{"compound": "K₂CdGeS₄", "space_group": "I-42m, #121", "system": "(110) slab", "method": "r²SCAN+rVV10", "remark": "about 2.5 eV more on a face of like energy", "semilocal electron affinity [eV]": 0.87, "semilocal ionisation energy [eV]": 3.86}
{"compound": "YInSe₃", "space_group": "Pnma, #62", "method": "r²SCAN+rVV10", "bulk modulus [GPa]": 62}
{"compound": "Cs₂MgTe₂", "space_group": "Ibam, #72", "system": "neutral Mg vacancy", "method": "r²SCAN+rVV10", "change of the net moment by a vacancy [μB]": 2}
{"compound": "AgScSe₂", "space_group": "P3m1, #156", "method": "r²SCAN+rVV10", "formation energy [eV per atom]": -1.2}
{"compound": "Sr₂NbMoO₆", "space_group": "C2/m, #12", "method": "r²SCAN+U", "elongation of the equilibrium shape": 1.009, "flatness of the equilibrium shape": 1.06, "share of the equilibrium shape on its main form of face [%]": 26, "mean surface energy of the equilibrium shape [J/m²]": 1.38, "formation energy of a 5 nm particle [eV per atom]": -2.881, "sphericity of the equilibrium shape": 0.94}
{"compound": "Ni₃Se₈", "space_group": "R-3, #148", "system": "(10-10) slab", "method": "RPBE", "adsorption energy of OH by RPBE [eV]": 1.03, "adsorption energy of OOH by RPBE [eV]": 4.51, "adsorption energy of OH less that of OOH by RPBE [eV]": -3.481}
{"compound": "PbPtSe", "space_group": "P2₁3, #198", "method": "DFT-r2SCAN", "formation energy [eV per atom]": -0.5}
{"compound": "ThTcGe₂", "space_group": "Pnma, #62", "method": "r²SCAN+rVV10", "formation energy [eV per atom]": -0.6}
{"compound": "Y₂Ru₂O₇", "space_group": "Fd-3m, #227", "system": "(111) slab", "method": "DFT-r2SCAN", "remark": "may be polar", "surface energy [J/m²]": 1.3}
{"compound": "CuAlTeS", "space_group": "Cc, #9", "method": "DFT-r2SCAN", "remark": "no self-trapped carrier was found", "hole self-trapping energy [eV]": 0.00}
{"compound": "ZnP", "space_group": "Pbca, #61", "method": "r²SCAN+rVV10", "volume [Å³ per atom]": 17}
{"compound": "LiB6C", "space_group": "Amm2", "method": "DFT-r2SCAN", "net magnetic moment [μB per atom]": 0.0}
{"compound": "MgNiSnO₄", "space_group": "Imma, #74", "system": "neutral O vacancy, O-rich", "method": "DFT-r2SCAN", "formation energy [eV]": 4.6}
{"compound": "LiBC", "space_group": "P6₃/mmc, #194", "system": "start: r²SCAN", "method": "G0W0@r²SCAN", "least direct gap by G0W0 from r2SCAN [eV]": 2.05, "excess of the least direct gap over the band gap by G0W0 from r2SCAN [eV]": 0.34}
{"compound": "Hf₃C₂O", "space_group": "C2/m, #12", "system": "interstitial Cl", "method": "DFT-r2SCAN", "remark": "with one O atom pushed out of its site", "volume that one added Cl atom takes up [Å³]": 21.8}
{"compound": "Rb₃(SH)S", "space_group": "P2₁/c, #14", "method": "r²SCAN+rVV10", "density [g/cm³]": 2.91, "energy above competing phases [meV/atom]": 37, "cohesive energy [eV/atom]": 2.87}